gaseous CF3SF5 (name: trifluoromethylsulfur pentafluoride) was studied in r²SCAN-D4//ωB97X-D3(BJ) (remark: not checked against measurements), where its adiabatic ionization energy (the cation is in loosely held pieces) equals 10.20 eV and its anion vertical detachment energy equals 3.76 eV.
Within r²SCAN, O on the C site (OC) in 4H-SiC (ground-state configuration in each charge state) (remark: not checked against measurements) is found to have a lowest principal value of the elastic dipole (positive if it expands the crystal) (charge 0) of -8.1 eV, a middle principal value of the elastic dipole (positive if it expands the crystal) (charge 0) of 3.0 eV and a highest principal value of the elastic dipole (positive if it expands the crystal) (charge 0) of 17.0 eV.
Within r²SCAN ΔSCF on r²SCAN+rVV10 geometries, a C atom (bonded to 3 H and Si; one of 3 alike) of intact adsorbed SiMe3F on Ru(0001)-(2×2) with 0.25 ML of O in hcp sites (areal coverage of 0.99 per square nanometer) (remark: not checked against measurements) is found to have an initial-state part of the C 1s shift (relative to C bonded to 3 H and Si in gaseous SiMe3F, after adding the adsorbate-free surface's work function) of 0.91 eV.
Within r²SCAN, vacancy-mediated C diffusion on the O sublattice in beta-Ga₂O₃ [C2/m] (path: the lowest for long-range travel along one line, charge 0) (remark: a rival form or path lies close; not checked against measurements) is found to have a migration barrier at a hydrostatic volume change of -1.5% of 2.611 eV, a migration barrier at a hydrostatic volume change of +1.5% of 2.921 eV, a migration barrier at -2% biaxial strain in the (001) plane of 2.066 eV, a migration barrier at +2% biaxial strain in the (001) plane of 3.487 eV, a migration barrier at -1% strain under uniaxial stress along [100] of 2.480 eV and a migration barrier at +1% strain under uniaxial stress along [100] of 3.064 eV.